DFT results

Compound, Space group, Theory, Remark, Bulk modulus [GPa]
TaSc₂LiO₆, "R3, rhombohedral", MACE-MPA-0 (machine-learned potential), -, 95
MgEu₄Se₂Te₃, "R3m, rhombohedral", MACE-MPA-0 (machine-learned potential), -, 41
V₃HfC₄, "Pm3̄m, cubic", r2SCAN, -, 287
CdNbBr₄, "C2/m, monoclinic", rVV10, doubtful: it relaxed to a cell whose proportions differ from the given one's by over 8%, 14
Ir₇Ru, "Fm3̄m, cubic", PET-OMat-S (machine-learned potential), -, 329
BiSnCu, "F4̄3m, cubic", GAM, -, 46
CdCaBaSb₂, "Cmc2₁, orthorhombic", SevenNet-0 (machine-learned potential), -, 30
Mg3Sc3Au2, P-62m, PBEsol, -, 73
InLa₃S, "Pm3̄m, cubic", PBEsol, -, 57
InScS₂, "P6₃/mmc, hexagonal", PET-OMAD-S (machine-learned potential), -, 53
AlAuBaGe₂, "I4mm, tetragonal", MACE-MPA-0 (machine-learned potential), -, 54
Cu₃ZnMg₂, "R3̄m, rhombohedral", SevenNet-0 (machine-learned potential), -, 87
NaBe4As3, R-3m, PBEsol, -, 61
LuAuO, P4/nmm, SevenNet-l3i5+D3(BJ) (machine-learned potential), -, 100
CoTa₈Si₃, "P422, tetragonal", PBEsol, -, 229
Si6SnC2Ge3, Fmm2, HSE06, -, 100
Cd5ZnTeS3Se2, Cm, PET-OMat-S (machine-learned potential), -, 47
Bi₂AuNi, "P3̄m1, trigonal", PET-OMat-S (machine-learned potential), -, 77
Cu₃AsTe₂Se₂, "C2, monoclinic", MACE-MPA-0 (machine-learned potential), -, 46
InAu₂PdCo, "P3m1, trigonal", PBEsol, not the ground state, 134
ZnPd₂Pt₂, "Immm, orthorhombic", PBEsol, -, 219
Au₄Mg₂Se₃S₅, "P1, triclinic", PET-OMat-S (machine-learned potential), -, 53
VTaN₂, "P6̄, hexagonal", PBEsol, -, 318
ZrLi₂I₆, "R3̄, rhombohedral", LDA, -, 20
Rb4K4Se3S, Pm, PBEsol, -, 18
Al₂InBSb₄, "P3m1, trigonal", PBEsol, -, 55
Ba2HFBr2, P-4m2, vdW-DF2, -, 35
Ba2ZnWS6, Fm-3m, PET-MAD-S 1.6 (machine-learned potential), -, 74
Cs2AuBr, Fm-3m, r2SCAN, -, 14
SrMgZn4, P6/mmm, PET-MAD-S 1.6 (machine-learned potential), -, 52
ZnGa2Se2S2, C2, PBEsol, -, 48
Mg2SnSiN4, I-42m, PET-OMAD-S (machine-learned potential), -, 151